HfWSi (Pnma), neutral Si vacancy, 24-atom cell, from the pure elements by HSE06 (remark: doubtful: it includes the strain energy of another functional's geometry) -> formation energy 4.06 eV
intermetallic ScPdCuSn (F-43m), neutral interstitial H atom (Hᵢ), 32 atoms per supercell, pure elements as reference by HSE06 (remark: doubtful: it includes the strain energy of another functional's geometry) -> formation energy 0.72 eV